DFT results

[r²SCAN] hexagonal lanthanum oxysulphide(112̄0) (P3̄m1), t_film = 4.0 Å: ionisation energy = 4.8 eV
[r²SCAN] GaInScN₃ (P3m1), neutral gallium-site vacancy (V_{Ga}) (site 1 of 2), supercell size: 36 atoms: avg. 1NN radial relaxation around the defect (+ outward, − inward) = 0.383 Å, maximum change in position of a host atom = 0.446 Å
[GGA-PBEsol] InPtRh₂ (P4/mmm), neutral platinum-site vacancy (V_{Pt}), supercell size: 32 atoms: DOS near EF (about ±0.4 eV) = 0.961 states/eV per atom
[HSE] GeSi₄(001) (I4₁/amd), H-passivated thin film, t = 20.5 Å: centre-to-centre vertical distance between the film's highest and lowest atoms other than hydrogen = 19.14 Å, d_min (non-H atoms only) = 2.345 Å
[GGA-PBEsol] t-hafnium dioxide(100), t_film = 8.9 Å (remark: doubtful: the cell's symmetry or starting geometry may have kept it from a lower structure): surface energy σ = 1.6 J/m2
[HSE] Ge₂SbTe₄ (P1̄), substitutional chlorine on the tellurium site (Cl_{Te}) (5-fold site), 1-in-20 replacement: DOS near EF (about ±0.4 eV) = 0.306 states/eV per atom
[optB86b-vdW] SnGeSe₂Te₂ (P1) (remark: doubtful): direction-averaged hole mass mh (harmonic mean) = 0.310 m_e
[rVV10] ZrFe4SiGe (Cmmm): net magnetization = 0.5 μB per atom